formula	space group	system	method	result	experimental value
triclinic Ni2Li5F12	P1	-	r2SCAN+U	theoretical density 3.50 g cm⁻³; energy relative to competing phases 28 meV per atom	-
tetragonal InAgCs2Br6	P4/mmm	-	HSEsol	formation energy -1.26 eV per atom	-
orthorhombic FeTaGe	Pnma	-	r2SCAN	theoretical density 11.79 g cm⁻³; energy relative to competing phases -30 meV per atom; atomization energy per atom 5.78 eV per atom; DOS at EF 0.44 per eV per atom	-
orthorhombic AlKICl3	P212121	-	DD-r2SCANH with spin-orbit coupling	calculated electronic band gap 7.16 eV	-
orthorhombic Al4GaCo2	Amm2	-	r2SCAN	theoretical density 5.19 g cm⁻³; energy relative to competing phases 8 meV per atom; atomization energy per atom 4.18 eV per atom; DOS at EF 0.12 per eV per atom	-
tetragonal Sn4Ba	I-4m2	-	r2SCAN	volume per atom 36.6 A^3/atom	-
orthorhombic MgNi2B2O6	Pnnm	bands: r2scan	constrained RPA (on r2SCAN's bands without spin)	cRPA Hubbard U for the frontier d bands 4.0 eV; constrained-RPA Hund's rule coupling in the frontier d manifold 0.59 eV; U/W for the frontier d manifold in the constrained random-phase approximation 3.54; interionic electron-transfer cost normalised to the hopping-induced spread of the orbitals 4.32	-
colquiriite-type AlSrLiF6	-	-	r2SCAN	theoretical density 3.43 g cm⁻³; energy relative to competing phases -5 meV per atom; atomization energy per atom 5.23 eV per atom	density 3.45 g/cm³ (trigonal, 300 K)
orthorhombic SnFeCs2F6	Immm	-	r2SCAN+U	volume per atom 18.1 A^3/atom	-
rhombohedral AuLuO2	R-3m	-	r2SCANh	net spin moment 0.00 μ_B/atom	-
orthorhombic Ge3VO8	Cmmm	-	r2SCAN	formation energy -2.02 eV per atom	-
trigonal VNa2O2	P-3m1	-	r2SCAN	largest atom-resolved magnetic moment 1.59 μ_B; μ_0M_s 0.00 T; magnitude of the spin polarisation of the Fermi-level density of states 0.0 %; energetic preference for ferromagnetism over the lowest-lying alternative ordering -24 meV per magnetic atom	-
cubic CuRh2Sc	Fm-3m	-	r2SCAN	volume per atom 14.4 A^3/atom	-
tetragonal CrMn2Cl6	P42/mnm	-	r2SCAN+U	net spin moment 0.00 μ_B/atom	-
tetragonal Mn2MgCa2As2O2	I4/mmm	double counting: following, kelvin: 600	PBEsol+DMFT at 600 K with no U on the anions, paramagnetic	DMFT-calculated electronic gap of the paramagnet 0.7 eV; maximum single-axis long-lived local moment of the paramagnetic phase from DMFT 4.4 μ_B; highest DMFT-calculated instantaneous local moment along the quantization axis 4.50 μ_B	-
CsBaBi	P63/mmc	-	HSE06	calculated electronic band gap 0.86 eV	-